DFT results

crystal, symmetry, functional, real relative permittivity (n² − k²) at 633 nm, imaginary part of the relative permittivity at 633 nm
tetragonal lanthanum diiodide, "I4/mmm, #139", r2SCAN+rVV10, 2.8, 2.0
Mg2VIr3, Cmmm, DFT-r2SCAN, 12, 32
Sc2Mn3Ni, P63/mmc, DFT-r2SCAN, -2.2, 21
tetragonal TiRhPtAu, "I-4m2, #119", DFT-r2SCAN, 11, 32
orthorhombic Sr3Zn9Al2, "Immm, #71", DFT-r2SCAN, -11, 22
hexagonal PrNi5, "P6/mmm, #191", DFT-r2SCAN, -7.4, 25
hexagonal MoCrGaC, "P63mc, #186", DFT-r2SCAN, 4.6, 20
monoclinic Sc2ZrAg6, "C2/m, #12", DFT-r2SCAN, -0.89, 15
PdAu6In, Amm2, DFT-r2SCAN, -12, 12
orthorhombic InTeS, "Cmcm, #63", r2SCAN+rVV10, 11, 5.0
tetragonal Ni2AgAl3, "P4/mmm, #123", DFT-r2SCAN, 0.80, 15
monoclinic Zr2Te3, "C2/m, #12", r2SCAN+rVV10, 4.2, 11
cubic CuAgSb, "F-43m, #216", DFT-r2SCAN, -1.4, 2.0
tetragonal CeCoSb2, "P4/nmm, #129", DFT-r2SCAN, -4.0, 15
tetragonal Ta2Ge, "I4/mcm, #140", DFT-r2SCAN, 7.9, 22
rhombohedral Rh3Te8, "R-3, #148", r2SCAN+rVV10, 11, 22
tetragonal NiRhGa2, "P4/mmm, #123", DFT-r2SCAN, -0.92, 12
orthorhombic La5RhGa2, "Pbam, #55", DFT-r2SCAN, -3.0, 20
trigonal LaScNi2Sn2, "P-3m1, #164", DFT-r2SCAN, 4.8, 12
monoclinic Sc3Ru2Si4, "C2/m, #12", DFT-r2SCAN, 4.1, 17
L12 LuAl3, "Pm-3m, #221", DFT-r2SCAN, 6.9, 35
tetragonal SrPd2Zn9, "I41/amd, #141", DFT-r2SCAN, -16, 18
trigonal Pd7Cu4Zn, "P-3m1, #164", DFT-r2SCAN, -9.1, 18
orthorhombic BaSrGe4, "Immm, #71", DFT-r2SCAN, 1.7, 7.8